Simulation summary

With DFT (r2SCAN), we obtain for phosphorus-substituted Al0.75Sc0.25N in the wurtzite structure at an anion-site concentration of 2.08% (cell and ions relaxed to zero stress, single Al36Sc12PN47 SQS cell) (remark: not checked against measurements) a lattice constant a of 3.243 Å and a cell parameter c of 5.017 Å. With r2SCAN+rVV10, we obtain for Lu-doped rocksalt GaN with 4.17% of the cation sites substituted (cell and ions relaxed to zero stress, single Ga46Lu2N48 SQS cell) (remark: not checked against measurements) a lattice constant a of 4.238 Å. With hybrid DFT (HSE06), we obtain for lithium- and phosphorus-codoped wurtzite AlN, with 16.7% and 16.7% of cation sites occupied, respectively (cell and ions relaxed to zero stress, single Al32Li8P8N48 SQS cell) (remark: not checked against measurements) a lattice constant a of 3.094 Å and a cell parameter c of 4.917 Å. Calculations on Pca2₁ Hf0.5Zr0.5O2 ((111) film, in-plane biaxial strain +1%, a single quasi-random Hf16Zr16O64 configuration) with r2SCAN+rVV10 (remark: not checked against measurements) yield a lattice constant a of 5.274 Å, a lattice constant b of 5.061 Å and a cell parameter c of 5.080 Å. Calculations on In-doped polar orthorhombic ZrO2 (Pca2₁) with In on 6.25% of cation sites and charge-compensating vacancies on 1.56% of O sites ((001) film, in-plane biaxial strain +2%, a single quasi-random Zr30In2O63 configuration) with DFT (r2SCAN) (remark: not checked against measurements) yield a lattice constant a of 5.391 Å, a lattice constant b of 5.182 Å and a cell parameter c of 5.057 Å. Calculations on fluorite-type PtIn2 with DFT (PBEsol) yield an a of 6.3726 Å. Measurements on it find a = 6.35 Å (C1 (fluorite or antifluorite type)). With DFT (LDA), we obtain for wz-Al0.67Sc0.33N with a cation-site La concentration of 8.33% ((0001) film, in-plane biaxial strain +2%, a single quasi-random Al28Sc16La4N48 configuration) (remark: not checked against measurements) a lattice constant a of 3.374 Å and a cell parameter c of 4.887 Å. With r2SCAN+rVV10, we obtain for Gd-doped rocksalt AlN with 8.33% of the cation sites substituted (cell and ions relaxed to zero stress, single Al44Gd4N48 SQS cell) (remark: not checked against measurements) a lattice constant a of 4.148 Å.